First-principles data

crystal; space group; system; method; remark; result
AuSi3Sr; I4mm, no. 107; silver atom occupying a gold lattice site, 1/5 substitution; vdW-DF-C09; -; DOS near EF (about ±0.4 eV) 0.268 states/eV per atom
BC3Nb6; C2, no. 5; neutral missing carbon atom (next to 1 B), 30 atoms per supercell; r2SCAN+D3(BJ); -; DOS near EF (about ±0.4 eV) 0.374 states/eV per atom
Ag3Al3Cu4; P3m1, no. 156; -; PBE; -; DOS near EF (about ±0.4 eV) 0.252 states/eV per atom
Br3Ru; P63/mcm, no. 193; tellurium atom occupying a bromine lattice site, 1/18 substitution; PBE+D3(BJ); -; DOS near EF (about ±0.4 eV) 0.607 states/eV per atom
CoMnNi3Pt3; P4mm, no. 99; -; PBEsol; -; "DOS near EF (about ±0.4 eV) 1.233 states/eV per atom; degree of spin polarisation around EF -33.65 %; max. atomic spin moment ms 3.377 Bohr magnetons"
Al2Ga2Sr; Imm2, no. 44; neutral missing gallium atom (5-fold site), 25 atoms per supercell; PBEsol; -; DOS near EF (about ±0.4 eV) 0.328 states/eV per atom
Al5Mo; P6322, no. 182; zinc atom occupying an aluminum lattice site (site 1 of 3), 1/30 substitution; r2SCAN; -; DOS near EF (about ±0.4 eV) 0.188 states/eV per atom
RhY2Zn; P4/mmm, no. 123; neutral missing rhodium atom, 32 atoms per supercell; vdW-DF-cx; -; DOS near EF (about ±0.4 eV) 0.716 states/eV per atom
ordered Hf0.2Ti0.8N; R-3m, no. 166; carbon atom occupying a nitrogen lattice site (site 2 of 3), 1/20 substitution; PBEsol; -; DOS near EF (about ±0.4 eV) 0.376 states/eV per atom
N7Nb2Ti5; C2/m, no. 12; -; PBE; -; DOS near EF (about ±0.4 eV) 0.441 states/eV per atom
ordered Hf0.5Zr0.5N; P4/mmm, no. 123; lead atom occupying a zirconium lattice site, 12.5% Pb doping, +1% biaxial strain in the (001) plane; PBEsol; -; DOS near EF (about ±0.4 eV) 0.297 states/eV per atom
C15 Zn2Zr; -; indium atom occupying a zinc lattice site, 1/16 substitution; r2SCAN; doubtful; DOS near EF (about ±0.4 eV) 0.889 states/eV per atom
fluorite-type Al2Pt; -; neutral missing platinum atom, 48 atoms per supercell; rev-vdW-DF2; -; DOS near EF (about ±0.4 eV) 0.377 states/eV per atom
CHfMoO; P3m1, no. 156; -; LDA; -; DOS near EF (about ±0.4 eV) 0.421 states/eV per atom
ordered Zr0.5Hf0.5Br2Cl; C2/m, no. 12; -; LDA; -; DOS near EF (about ±0.4 eV) 0.328 states/eV per atom
Co4NbW; F-43m, no. 216; iron atom occupying a tungsten lattice site, 1/4 substitution; PBE; -; "DOS near EF (about ±0.4 eV) 1.515 states/eV per atom; degree of spin polarisation around EF -17.93 %; net spin magnetic moment per cell 10.56 Bohr magnetons; max. atomic spin moment ms 2.507 Bohr magnetons"
GeTeTh; I4/mmm, no. 139; chlorine atom occupying a tellurium lattice site, 1/10 substitution; r2SCAN; doubtful; DOS near EF (about ±0.4 eV) 0.232 states/eV per atom
Heusler AlMnNi2; -; chromium atom occupying a manganese lattice site, 25% Cr doping; PBEsol; -; "DOS near EF (about ±0.4 eV) 0.781 states/eV per atom; degree of spin polarisation around EF -11.84 %; net spin magnetic moment per cell 14.75 Bohr magnetons; max. atomic spin moment ms 3.132 Bohr magnetons"
Ti3C2F; P-4m2; N substituting for C, 25% N; PBEsol; -; DOS near EF (about ±0.4 eV) 0.754 states/eV per atom
ordered Zr0.5Ti0.5HfCN; P4/mmm, no. 123; -; PBEsol; -; DOS near EF (about ±0.4 eV) 0.259 states/eV per atom
C3GeSi4; P-4m2, no. 115; neutral missing germanium atom, 32 atoms per supercell; PBEsol; -; DOS near EF (about ±0.4 eV) 0.151 states/eV per atom
Ca2InN; Cmcm, no. 63; -; WC; -; DOS near EF (about ±0.4 eV) 0.273 states/eV per atom
AsPtSr; P63/mmc, no. 194; (11-20) slab, film thickness 8.6 Å; PBE; -; DOS near EF (about ±0.4 eV) 0.693 states/eV per atom
IrPt3Si4; Pm; Ga substituting for Si (site 1 of 4), 25% Ga; r2SCAN+rVV10; -; DOS near EF (about ±0.4 eV) 0.167 states/eV per atom
HfZr2TiSi4; Pm; -; r2SCAN; -; DOS near EF (about ±0.4 eV) 0.311 states/eV per atom
GaSbTe3; R3m, no. 160; -; PBE+D3(BJ); -; DOS near EF (about ±0.4 eV) 0.370 states/eV per atom
ThAl3; P63/mmc; -; r2SCAN; -; DOS near EF (about ±0.4 eV) 0.456 states/eV per atom
AlCV2 MAX phase; P63/mmc, no. 194; boron atom occupying a carbon lattice site, 1/8 substitution; PBE+rVV10L; -; DOS near EF (about ±0.4 eV) 0.545 states/eV per atom
V2Zr; I41/amd, no. 141; tantalum atom occupying a zirconium lattice site, 12.5% Ta doping, +2.4% biaxial strain in the (001) plane; PBEsol; -; DOS near EF (about ±0.4 eV) 1.702 states/eV per atom
Ge4SiSn; P3m1, no. 156; antimony atom occupying a tin lattice site, 1/4 substitution; PBE; -; DOS near EF (about ±0.4 eV) 0.146 states/eV per atom
Nb2SbTa; Ama2, no. 40; -; WC; -; DOS near EF (about ±0.4 eV) 0.551 states/eV per atom
AuAg3; P-6m2; Pt substituting for Au, 25% Pt; LDA; doubtful; DOS near EF (about ±0.4 eV) 0.310 states/eV per atom